According to r2SCAN, Si at the Cu(111)/TiN(111) coincidence interface with N-terminated TiN (most favourable interstitial site, a single solute atom per 0.66 nm², 4:3 in-plane cell ratio, misoriented by 30°, TiN strained -2.4%/-2.4%) (remark: not checked against measurements; an idealized interface, with no sites tried inside the TiN) has a segregation energy ΔE_seg from a bulk Cu substitutional site (negative if bound) of 1.74 eV. At the RPBE level, S segregated at the Σ5 (210)[001] symmetric tilt grain boundary in fcc Cu (Γ = 1/0.86 atoms/nm²) (remark: the same calculation in r2SCAN missed its lab check) shows an energy change on moving the solute from a substitutional site in bulk Cu to the most stable segregation site of -0.97 eV. According to RPBE, Al at the Cu/TaN coincidence phase boundary, (111) plane of Cu against the Ta-terminated (0001) plane of WC-type TaN (1 solute per 0.66 nm², 4:3 surface unit cell match, twist angle 30°, TaN strain -0.6% and -0.6%) (remark: not checked against measurements; an idealized interface, with no sites tried inside the TaN) has an energy change on moving the solute from a substitutional site in bulk Cu to the most stable segregation site of -0.18 eV. According to r2SCAN+rVV10, atomic manganese at the coherent boundary between (111)-oriented Cu and two-layer h-BN (most favourable interstitial site, a single solute atom per 0.66 nm², 1:1 in-plane cell ratio, misoriented by 0°, BN strained 0.7%/0.7%) (remark: not checked against measurements; an idealized interface, with no sites tried inside the BN) has a segregation energy ΔE_seg from a bulk Cu substitutional site (negative if bound) of 1.43 eV. According to r2SCAN, Ru at the coincidence-lattice interface between Cu(111) and Si-terminated 3C-SiC(111) (solute replacing the most compressed Cu atom, one per 0.72 nm², 13:9 surface-cell coincidence, 13.9° rotation, strain on SiC -1.4% and -1.4%) (remark: not checked against measurements; an idealized interface, with no sites tried inside the SiC) has a segregation energy ΔE_seg from a bulk Cu substitutional site (negative if bound) of -0.08 eV. At the r2SCAN level, zinc at the commensurate interface between Cu(111) and the Ta-terminated (0001) surface of trigonal Ta2N (solute on an Cu site 1.0 Å from the interface, one per 0.72 nm², 13:9 cell match, 13.9° rotation, Ta2N strain -1.2% and -1.2%) (remark: not checked against measurements; an idealized interface, with no sites tried inside the Ta2N) shows a segregation energy ΔE_seg from a bulk Cu substitutional site (negative if bound) of 0.01 eV. At the r2SCAN level, W at the Cu/β-Si3N4 coincidence phase boundary, (111) plane of Cu against (0001) plane of β-Si3N4 (most favourable interstitial site, a single solute atom per 0.50 nm², 9:1 in-plane cell ratio, misoriented by 0°, Si3N4 strained -0.3%/-0.3%) (remark: not checked against measurements; an idealized interface, with no sites tried inside the Si3N4) shows a segregation energy ΔE_seg from a bulk Cu substitutional site (negative if bound) of 1.21 eV. At the RPBE level, the Cu(111)/bcc Ta(110) CSL heterointerface containing S (area per solute 0.78 nm², surface cell ratio 14:10, relative rotation 10.2°, residual Ta strain 3.1% / -2.7%) (remark: not checked against measurements; an idealized interface, with no sites tried inside the Ta) shows an energy change on moving the solute from a substitutional site in bulk Cu to the most stable segregation site of -1.86 eV. At the RPBE+D4 level, the Cu(111)/double-layer graphene coincidence interface containing S (1 solute per 0.66 nm², 12:13 surface-cell coincidence, twist 16.1°, graphene strain -1.5% and -1.5%) (remark: not checked against measurements; an idealized interface, with no sites tried inside the graphene) shows an energy change on moving the solute from a substitutional site in bulk Cu to the most stable segregation site of -1.45 eV.